[hybrid DFT (HSE06)] 4H-carborundum (P6₃mc), Ti substituting for Si paired with F substituting for C, 4H polytype, charge 0, spin 1/2, on the hexagonal site of Si and the quasi-cubic site of C, about Cs symmetry, nucleus: C with 4 Si at 1.85 to 1.89 Å, 3.53 Å from the atom with the most spin, mean of 2 alike: smallest-magnitude principal value of the ¹³C hyperfine tensor = 7.86 MHz, intermediate-magnitude principal value of the ¹³C hyperfine tensor = 8.20 MHz, largest-magnitude principal value of the ¹³C hyperfine tensor = 13.8 MHz, core spin-polarisation contribution to the ¹³C Fermi contact term = -1.47 MHz
[hybrid DFT (HSE06)] carbon (Fd3̄m), Mg at a substitutional site paired with Al at a substitutional site, charge +1, spin 1, about C3v symmetry, nucleus: C with 4 C at 1.49 to 1.55 Å, 1.49 Å from the atom with the most spin, mean of 3 alike: smallest-magnitude principal value of the ¹³C hyperfine tensor = -6.62 MHz, intermediate-magnitude principal value of the ¹³C hyperfine tensor = -8.68 MHz, largest-magnitude principal value of the ¹³C hyperfine tensor = -9.19 MHz, core spin-polarisation contribution to the ¹³C Fermi contact term = 0.57 MHz